[PBEsol on HSE06 geometries] diamond cubic Si (Fd-3m), Au on Si's site next to N on Si's site, charge +1, spin 1/2, about C1 symmetry, nucleus: Si with 4 Si at 2.35 to 2.36 Å, 7.84 Å from the atom with the most spin (remark: the isotropic part lacks core polarization): ²⁹Si Fermi contact term = -14.1 MHz, silicon-29 dipolar hyperfine coupling constant (A∥ − A_iso)/2 = -3.87 MHz